Computed values

[GGA-PBEsol] TaTiSi2(010) (#26), t_film = 5.0 Å: density of states at the Fermi level = 1.048 states/eV per atom
[GGA-PBE] ZrTa(010) (#65), t_film = 9.5 Å (remark: doubtful): density of states at the Fermi level = 1.502 states/eV per atom
[revPBE] cobalt metal, (111) thin film, thickness ~10 Å, Pt replacing the outermost Co atoms: density of states at the Fermi level = 0.830 states/eV per atom, spin polarisation near the Fermi level = -63.08 %, largest spin moment on one atom = 1.813 μB
[GGA-PBE] Pt2GeSi (#11): density of states at the Fermi level = 0.237 states/eV per atom
[r²SCAN] Mn2GaAl (Pmmm), (110) surface, 6.5 Å film: density of states at the Fermi level = 0.721 states/eV per atom, spin polarisation near the Fermi level = -35.54 %, largest spin moment on one atom = 3.586 μB
[r²SCAN] ZrTiSe4 (#10): density of states at the Fermi level = 0.101 states/eV per atom
[GGA-PBEsol] Ti3Ag(111) (#221), t_film = 9.3 Å: density of states at the Fermi level = 1.905 states/eV per atom
[GGA-PBEsol] TaNbC2(11-20) (#187), t_film = 5.5 Å: density of states at the Fermi level = 0.261 states/eV per atom
[GGA-PBEsol] RuAg2(111) (#225), t_film = 10.8 Å: density of states at the Fermi level = 0.831 states/eV per atom, spin polarisation near the Fermi level = -74.25 %, largest spin moment on one atom = 1.774 μB
[revPBE] CdIn(010) (#65), t_film = 11.8 Å (remark: doubtful): density of states at the Fermi level = 0.485 states/eV per atom
[r²SCAN] FeTi2S2Se2 (C2/m), (010) surface, 8.4 Å film (remark: doubtful): density of states at the Fermi level = 0.496 states/eV per atom
[GGA-PBE] tetragonal BaNi2As2 (I4/mmm): density of states at the Fermi level = 0.741 states/eV per atom
[optB88-vdW] LaB5C (#99): density of states at the Fermi level = 0.210 states/eV per atom
[PW91] TiMo (Cmmm): density of states at the Fermi level = 1.199 states/eV per atom, mean Fermi velocity = 4.382 10⁵ m/s
[GGA-PBE] Ti2NiSn(100) (#40), t_film = 4.6 Å: density of states at the Fermi level = 1.461 states/eV per atom
[GGA-PBEsol] WGeSi, (110) thin film, thickness ~14 Å, Sn replacing the outermost Ge atoms: density of states at the Fermi level = 0.691 states/eV per atom